Compound; Space group; System; Method; Remark; Result
V4Ru4Ni5; I4/m; (100) surface, 13.8 Å film; PET-OMat-S (machine-learned potential); -; surface energy σ 2.79 J m-2
AsNbO4; Pc; neutral O vacancy (site 1 of 4), 24-atom cell; DFT (r2SCAN); doubtful; theoretical widest DOS gap near the Fermi level E_F 1.469 eV
tin germanide (SnGe); No. 115; As_Ge center (next to 2 Ge and 2 Sn), 1 in 16; hybrid DFT (HSE06); doubtful; energy of substitution 0.18 eV
Ta-W-Mo compound TaW₂Mo₄; No. 107; (110) slab, 8.9 Å film; EAM (force field); -; surface energy σ 2.25 J m-2